ωB97M-V/SMD//B3LYP-D4 run on aqueous-phase reaction SiF3-Si(SiH3)(GeH3)2 + F⁻ (Si–Si cleavage, SiGe cluster model), plus 3 explicit H2O, etchant conc. 1 M, proceeding associatively (remark: this method missed its lab check) finished: relative electronic energy of the first intermediate (adduct, separated reactants = 0) = -98.1 kJ/mol, electronic energy of transition state 2, where the silicon–oxygen bond forms, relative to infinitely separated reactants = -78.8 kJ/mol, electronic energy of the second intermediate (adduct) relative to the isolated reactants = -99.8 kJ/mol, electronic energy of the third transition state relative to the separated reactants (Si-Si breaks and H transfer) = -54.1 kJ/mol, E_rel(Int3) vs. separated reactants, bond broken, new group on the centre = -73.0 kJ/mol, ΔE_elec of hydrogen-transfer TS4 relative to infinitely separated reactants = -68.5 kJ/mol